Crystal; Symmetry; Case; Theory; Calculated band gap [eV]; lab value
AuNb2; I4/mcm, tetragonal; -; N12-SX; 0.00; -
CsCl-type LiBr; -; -; PBEsol0; 4.73; LiBr (Fm-3m): band gap 7.9 eV
InAcOSe2; P4/nmm, tetragonal; -; AM05; 1.06; -
Fe6NO; R-3; -; PBEsol+DMFT; 0.00; -
BiIn2Au2; P-3m1, trigonal; using the Au2In2Sb cell parameters; DFT-r2SCAN; 0.00; -
Cu6CaAs2; P4/mmm, tetragonal; -; SCAN+rVV10; 0.00; -
TiAg2Cl6; R-3, rhombohedral; using the Ag2ZrCl6 cell parameters; PBEsol+DMFT; 1.44; -
VTiO4; I-4m2, tetragonal; +0.75% equibiaxial strain in (001); LAK; 0.00; -